Calculated properties

GGA-PBEsol run on monoclinic Mg2Ir2Ga3 (C2/m, no. 12) finished: average volume per atom = 16.7 Å³ per atom
PET-OMat-S (machine-learned potential) run on tetragonal Sc5NiAg4 (P4/mmm, no. 123) finished: enthalpy of formation = -0.32 eV per atom
WC run on tetragonal Co5Ru4 (I4/mmm, no. 139), lattice parameters set to Co5Pt4 values finished: near-Fermi-level density of states (DOS, window half-width ≈ 0.2 eV) = 1.720 states/eV per atom, spin polarization near the Fermi level = -14.07 %, maximum atom-resolved spin moment = 1.466 Bohr magnetons
r²SCAN run on trigonal In5AlP4Sb2 (P3m1, no. 156), lattice parameters set to In5AlAs4Sb2 values finished: bulk modulus B = 43 GPa
MACE-MPA-0 (machine-learned potential) run on orthorhombic MnCo2Pd4Pt (Fmm2, no. 42) finished: enthalpy of formation = -0.05 eV per atom
r²SCAN run on triclinic In2Ga3AlAs6 (P1, no. 1), C2 atomic arrangement with 43% mixed pairs finished: density = 5.160 g/cc, avg. NN distance rNN = 2.491 Å
HSE run on tetragonal ZrTaTi2V2Ru2 (P-4m2, no. 115) finished: calculated bandgap energy = 0.00 eV
WC run on ScS2 (C2/m) finished: average volume per atom = 19.0 Å³ per atom
TASK run on alpha-nitrogen (N), -1.2% [110] uniaxial strain finished: me* = 2.29 mₑ
GGA-PBEsol run on tetragonal Sr6CSeCl6 (P4/mmm, no. 123) finished: enthalpy of formation = -1.84 eV per atom
HSE run on double perovskite Ba2ZnMoO6 (remark: doubtful: two programs disagree under PBEsol) finished: hole eff. mass (directional harmonic avg.) = 1.830 mₑ
r²SCAN run on CuMoF6 (R-3) finished: near-Fermi-level density of states (DOS, window half-width ≈ 0.2 eV) = 0.532 states/eV per atom, spin polarization near the Fermi level = 100 %, maximum atom-resolved spin moment = 1.391 Bohr magnetons
HSE06+D3(BJ) run on triclinic C8H10N2O6 (P1, no. 1), +2.4% strain along the [100] axis, no transverse cell relaxation finished: calculated smallest direct gap = 4.603 eV
BEEF-vdW run on orthorhombic MnFe3Co3Pt (Pmm2, no. 25), (010)-plane biaxial strain: +2.4% finished: average volume per atom = 12.8 Å³ per atom
optB86b-vdW run on tetragonal TiZrCN (P4mm, no. 99) finished: power reflection coefficient at 589 nm = 34.39 %, index of refraction n for 589 nm light = 2.496, absorption index k at 589 nm = 1.730, index of refraction n for 193 nm light = 2.000, absorption index k at 193 nm = 1.966
PET-OMat-S (machine-learned potential) run on tetragonal CeNiAs2 (P4/nmm, no. 129) finished: bulk modulus B = 95 GPa
r²SCAN run on monoclinic Cd2Ge3O8 (C2/m, no. 12) finished: density = 6.365 g/cc, avg. NN distance rNN = 1.935 Å, cell parameter a = 10.90 Å, cell length b = 5.856 Å, cell parameter along the c axis = 4.948 Å, lattice angle β of the conventional cell = 109.4 deg
r²SCAN+D3(BJ) run on Hf2Sn3S6Se4 (P3m1), at 3 GPa finished: calculated smallest direct gap = 1.474 eV
r²SCAN run on tetragonal Ba2In7Sn (P-4m2, no. 115), -1.5% [110] uniaxial strain finished: cell parameter a = 5.051 Å, cell parameter along the c axis = 11.93 Å, density = 6.532 g/cc, avg. NN distance rNN = 3.083 Å, min. Sn–1NN distance = 2.975 Å, first-shell Sn bond distance (max.) = 2.975 Å
GGA-PBEsol run on rhombohedral Mg2InSbO6 (R3, no. 146) finished: ε(0) = 10.9
rMS-RPBEl run on cubic Ba2MgMnO6 (Fm-3m, no. 225) finished: near-Fermi-level density of states (DOS, window half-width ≈ 0.2 eV) = 0.859 states/eV per atom, spin polarization near the Fermi level = 96.32 %, maximum atom-resolved spin moment = 2.104 Bohr magnetons
PET-OMAD-S (machine-learned potential) run on hexagonal SrIr3Ga2 (P6/mmm, no. 191) finished: bulk modulus B = 164 GPa
GGA-PBEsol run on orthorhombic FeCoPt (Pnma, no. 62) (remark: without LO-TO splitting) finished: maximum zone-center phonon frequency (no LO-TO splitting) = 250 1/cm
rVV10 run on C3H6N8O (P21/c) finished: calculated smallest direct gap = 3.098 eV